Calculated properties

## gaseous SiF2Cl2, name: dichlorodifluorosilane
ωB97M-V//ωB97X-D3(BJ) results
vertical ionization energy: 12.52 eV
adiabatic ionization energy: 11.94 eV
adiabatic electron affinity: 0.45 eV

## gaseous ZnMe(dmp), name: (3-dimethylaminopropyl)(methyl)zinc
ωB97M-V//ωB97X-D3(BJ) results
remark: not checked against measurements
vertical ionization energy: 8.23 eV
adiabatic ionization energy: 7.23 eV